Computed values

When SiI3N(C(CH3)(NCH(CH3)2))(CH(CH3)2) adsorbed on Co/Si-terminated CoSi(100) is calculated with rev-vdW-DF2 (remark: an adsorbate has partly split; a lower, chelated state may have been missed), the ΔZPVE on adsorption is -0.05 eV, the q<sub>Bader</sub>(ads) is -0.43 e, the ΔWF on adsorption, 1.56 nm² per adsorbate is -0.41 eV and the wavenumber of the stiffest harmonic adsorbate mode is 3057 cm⁻¹. When Al(CH3)2I adsorbed on Al-terminated Al3Ta(110) is calculated with rev-vdW-DF2 (remark: some starts fell apart, so it may be short-lived), the ΔZPVE on adsorption is 0.01 eV, the q<sub>Bader</sub>(ads) is -0.84 e, the ΔWF on adsorption, 1.4 nm² per adsorbate is 0.11 eV and the wavenumber of the stiffest harmonic adsorbate mode is 3004 cm⁻¹. We ran rev-vdW-DF2 on Si<sub>2</sub>H<sub>6</sub>(ads) on CoSi<sub>2</sub>(111) with Si termination (remark: an adsorbed state has a lower form, perhaps behind a barrier) and found that its ΔZPVE on adsorption is 0.02 eV, its q<sub>Bader</sub>(ads) is -0.04 e, its ΔWF on adsorption, 1.12 nm² per adsorbate is -0.03 eV and its wavenumber of the stiffest harmonic adsorbate mode is 2152 cm⁻¹. We ran rev-vdW-DF2 on the AlCl2I adsorbate on the Al/Ni-terminated NiAl(110) facet (remark: a pose with a barely broken bond is lower; some starts fell apart, so it may be short-lived) and found that its ΔZPVE on adsorption is 0.01 eV, its q<sub>Bader</sub>(ads) is -0.07 e, its ΔWF on adsorption, 0.94 nm² per adsorbate is 0.32 eV and its wavenumber of the stiffest harmonic adsorbate mode is 477 cm⁻¹. We ran rev-vdW-DF2 on WOF adsorbed on the W(110) surface and found that its ΔZPVE on adsorption is 0.05 eV, its q<sub>Bader</sub>(ads) is -0.64 e, its ΔWF on adsorption, 1.14 nm² per adsorbate is 0.16 eV and its wavenumber of the stiffest harmonic adsorbate mode is 695 cm⁻¹. We ran rev-vdW-DF2 on CH3CH2CHCH2 adsorbed on Ru(0001) and found that its ΔZPVE on adsorption is -0.07 eV, its q<sub>Bader</sub>(ads) is -0.29 e, its ΔWF on adsorption, 1.02 nm² per adsorbate is -0.84 eV and its wavenumber of the stiffest harmonic adsorbate mode is 3018 cm⁻¹. We ran rev-vdW-DF2 on CH<sub>3</sub> adsorbed on Ru/Si-terminated CsCl-type RuSi(110) and found that its ΔZPVE on adsorption is 0.15 eV, its q<sub>Bader</sub>(ads) is -0.21 e, its ΔWF on adsorption, 0.97 nm² per adsorbate is -0.05 eV and its wavenumber of the stiffest harmonic adsorbate mode is 3047 cm⁻¹. When H<sub>2</sub>O adsorption on Si-terminated MnP-type RhSi(011), axes ordered b < a < c is calculated with rev-vdW-DF2, the ΔZPVE on adsorption is 0.08 eV, the q<sub>Bader</sub>(ads) is -0.04 e, the ΔWF on adsorption, 1.58 nm² per adsorbate is -0.35 eV and the wavenumber of the stiffest harmonic adsorbate mode is 3513 cm⁻¹.